Simulation summary

Compound, Case, Method, Remark, ¹⁷O QCC (C_Q) [MHz]
amorphous oxide with a metal composition of In:Ga:Zn = 2:3:1, "O atom (bonded to 2 In and 2 Ga; 3.12 Å from the defect) at an O vacancy holding one H (charge +1; as H on metal; the missing O was bonded to 2 Ga and 1 Zn; nearest metals Ga at 1.7 Å, Ga at 1.7 Å, Zn at 2.6 Å, Ga at 3.5 Å and Zn at 3.5 Å)", HSE06 on r2SCAN geometries, such values missed their lab check; a learned potential made the glass; includes a lasting rearrangement of the glass, 3.25